| formula | system | functional | remark | result |
|---|---|---|---|---|
| free pair of neutral lithium and aluminum atoms | lowest electronic state found, relative to the separate atoms | scalar-relativistic MP2 | not checked against measurements | two-body interaction energy at 0.05 Å separation 8102.9 eV; two-body interaction energy at 0.07 Å separation 5202.8 eV; two-body interaction energy at 0.1 Å separation 3126.0 eV; two-body interaction energy at 0.125 Å separation 2205.9 eV; two-body interaction energy at 0.15 Å separation 1626.1 eV; two-body interaction energy at 0.2 Å separation 972.0 eV |
| unsupported MgO(210) film (NaCl structure, Fm-3m, 14 cation layers) | bare | one-shot HSE06 on r2SCAN+rVV10 orbitals and geometries | not checked against measurements | surface energy (mean of both faces) 1.7 J m⁻²; energy relative to the bulk rock salt (Fm-3m) phase 303.9 meV per cation |